With PBEsol, we obtain for rhombohedral C9Si (R3m, No. 160) a heat of formation of 0.30 eV/atom.
Calculations on tetragonal dihafnium silicide (I4/mcm, No. 140) with r2SCAN+SOC yield a heat of formation of -0.79 eV/atom. Measurements on it find a formation enthalpy of -190 kJ/mol, or -0.65 eV/atom (298 K).
With r²SCAN, we obtain for tetragonal Mg5CdO6 (P4/mmm, No. 123) a heat of formation of -2.66 eV/atom.
Calculations on rhombohedral AuIrS2 (R-3m, No. 166) with PBEsol yield a heat of formation of -0.35 eV/atom.
With HSE06, we obtain for orthorhombic BaPb3Se4 (Cmmm, No. 65) a heat of formation of -1.01 eV/atom.
Calculations on MgLaCuGa (F-43m) with r²SCAN yield a heat of formation of -0.33 eV/atom.
Calculations on TiPtZn (Cmcm) with vdW-DF2 yield a heat of formation of -0.75 eV/atom.
With r²SCAN, we obtain for triclinic ordered MnAs2.5P1.5 (P1, No. 1) a heat of formation of -0.12 eV/atom.
With RPA@r2SCAN, we obtain for Ta2WCB2 (Amm2) a heat of formation of 0.04 eV/atom.
With MACE-MPA-0 (machine-learned potential), we obtain for rhombohedral barium digermanide (R-3m, No. 166) a heat of formation of -0.39 eV/atom.
Calculations on tetragonal Sc3Ni2Zn (P4/mmm, No. 123) with TM yield a heat of formation of -0.40 eV/atom.
With r²SCAN, we obtain for La2Ru4Si3GeN2 (Amm2) a heat of formation of -0.91 eV/atom.
Calculations on Mg3La3CuAu2Zn3 (Imm2) with AM05 (remark: doubtful: it includes the strain energy of another functional's geometry) yield a heat of formation of -0.34 eV/atom.
With PBEsol, we obtain for trigonal YCu2As2 (P-3m1, No. 164) a heat of formation of -0.63 eV/atom.
With SG4, we obtain for tetragonal CsHg4P2As (P4/mmm, No. 123) a heat of formation of 0.06 eV/atom.
Calculations on tetragonal RbNa2TaSe4 (I-42m, No. 121) with SCAN+rVV10 yield a heat of formation of -1.17 eV/atom.